Calculated properties

[B3LYP-D4/C-PCM] the third intermediate in the aqueous cleavage of the Hf-O bond of Hf(OH)3-OHf(OH)3 (a cluster model of HfO2) by H3PO4, 1 further explicit water, etchant at 1 mol/L, a path on which the metal first binds the new group; at this point: with the bond whole and a new group other than water on the metal: Hf-O distance (bond to the leaving group) = 2.144 Å
[ωB97X-D3(BJ)] gas-phase protolysis Hf(N(CH3)2)3Cp + HCOOH → Hf(N(CH3)2)3(HCOO) + CpH: Hf-O distance (new bond in the first product) = 2.27 Å, Hf-O Mayer bond order (new bond in the first product) = 0.97, Hirshfeld charge on the Hf in the first product = 0.72 e, H-C distance (new bond in the second product) = 1.11 Å, H-C Mayer bond order (new bond in the second product) = 0.92
[B3LYP-D4/C-PCM] first saddle point on the reaction path for Hf–O bond rupture by H3PO4 in water-solvated Hf(OH)3-OHf(OH)3 (cluster model for HfO2), 4 further explicit waters, etchant at 1 mol/L, a path on which the metal first binds the new group; at this point: Hf-O forms: Hf-O distance (bond to the leaving group) = 2.113 Å, magnitude of the imaginary frequency = 58 cm-1, Hf-O distance (forming bond) = 2.999 Å, angle between the forming bond and the bond to the leaving group = 62 degrees
[B3LYP-D4/C-PCM] TS1 structure on the aqueous-phase pathway for Hf–O scission of Hf(OH)3-OHf(OH)3 (a molecular model of HfO2) by the HF2⁻ anion, 6 further explicit waters, etchant at 1 mol/L, a path on which the metal first binds the new group; at this point: Hf-F forms: Hf-O distance (bond to the leaving group) = 2.132 Å, magnitude of the imaginary frequency = 114 cm-1, Hf-F distance (forming bond) = 2.846 Å, angle between the forming bond and the bond to the leaving group = 77 degrees
[B3LYP-D4/C-PCM] second intermediate in the aqueous cleavage of the Hf-O bond of HfF3-OSi(OH)3 (a cluster model of a silicate of Hf) by HF, 3 further explicit waters, etchant at 1 mol/L, a path on which the metal first binds the new group; at this point: with the bond whole and a new group other than water on the metal: Hf-O distance (bond to the leaving group) = 2.281 Å